{"formula": "single Mo adatom on 3% biaxially tensile-strained Cu(111)", "xc": "transition-state theory on RPBE with r2SCAN+rVV10's prefactor", "remark": "not checked against measurements; only a scale, as the barrier is under 3 kT", "rate per path of hopping in the easiest direction (25 °C) [s⁻¹]": 6.4e+11, "rate per path of hopping in the easiest direction (100 °C) [s⁻¹]": 7.4e+11, "rate per path of hopping in the easiest direction (250 °C) [s⁻¹]": 8.6e+11, "rate per path of hopping in the easiest direction (400 °C) [s⁻¹]": 9.4e+11}